Calculated properties

With PET-MAD-S 1.6 (machine-learned potential), we obtain for Cs2Mg2PSb (P4mm) a formation energy per atom of -0.75 eV atom⁻¹. With TM, we obtain for WMn2Pt (P4/mmm) (remark: doubtful) a formation energy per atom of -0.10 eV atom⁻¹. Calculations on TiOsP (P-62m) with TM (remark: doubtful: it includes the strain energy of another functional's geometry) yield a formation energy per atom of -0.90 eV atom⁻¹. With HSE06, we obtain for Sr2AgAuBi2 (Cm) (remark: doubtful: it includes the strain energy of another functional's geometry) a formation energy per atom of -0.77 eV atom⁻¹. Calculations on Ti2NiAu (P4mm) with LDA (remark: doubtful: it includes the strain energy of another functional's geometry) yield a formation energy per atom of -0.40 eV atom⁻¹. Calculations on Zr2WMo (P4mm) with PET-OMat-S (machine-learned potential) yield a formation energy per atom of 0.03 eV atom⁻¹. Calculations on NiAg2Zn3 (P4/mmm) with r²SCAN yield a formation energy per atom of -0.10 eV atom⁻¹. Calculations on LaLu3Se4F4 (Imm2) with r²SCAN yield a formation energy per atom of -3.11 eV atom⁻¹. With PET-MAD-S 1.6 (machine-learned potential), we obtain for NaAsS2 (C2/c) a formation energy per atom of -0.73 eV atom⁻¹. With HSE06, we obtain for Sr2Cu (Pnnm) a formation energy per atom of 0.01 eV atom⁻¹. Calculations on ZrGe (Fm-3m) with LDA yield a formation energy per atom of -0.84 eV atom⁻¹. With LDA, we obtain for SnGePb4 (P3m1) a formation energy per atom of 0.24 eV atom⁻¹. Calculations on BaZnOTe (P63mc) with PBEsol yield a formation energy per atom of -1.66 eV atom⁻¹. Calculations on Sn3Se4Te2 (P-3m1) with HSE06+D3(BJ) yield a formation energy per atom of -0.32 eV atom⁻¹. Calculations on Sc3S (Cmcm) with LDA yield a formation energy per atom of -1.07 eV atom⁻¹. With WC, we obtain for AgAl3As2Se2 (P-4m2) a formation energy per atom of -0.50 eV atom⁻¹. Calculations on Hf3Ga5 (Pmmm) with PET-MAD-S 1.6 (machine-learned potential) yield a formation energy per atom of -0.48 eV atom⁻¹. With r²SCAN, we obtain for Rh3NiGa2 (P-3m1) a formation energy per atom of -0.54 eV atom⁻¹. With TPSS, we obtain for ZnP2 (I4122) (remark: doubtful: it includes the strain energy of another functional's geometry) a formation energy per atom of -0.16 eV atom⁻¹. Experiment gives ZnP2 (phase not stated) a formation enthalpy of -101.7 kJ/mol, or -0.3513 eV/atom (298 K, relative to white phosphorus). With PET-MAD-S 1.6 (machine-learned potential), we obtain for TiVMo6 (P4/mmm) a formation energy per atom of -0.13 eV atom⁻¹. Calculations on Hf3ZrO8 (P2/m) with HSE06 yield a formation energy per atom of -3.70 eV atom⁻¹. Calculations on TaNb6VSe4 (I4mm) with PET-OMat-S (machine-learned potential) (remark: doubtful: it includes the strain energy of another functional's geometry) yield a formation energy per atom of -0.48 eV atom⁻¹. With HSE06, we obtain for NbTiSiGe3 (C2) (remark: doubtful: it includes the strain energy of another functional's geometry) a formation energy per atom of -0.45 eV atom⁻¹. Calculations on LiHfRhGe (F-43m) with PET-OMAD-S (machine-learned potential) yield a formation energy per atom of -0.73 eV atom⁻¹.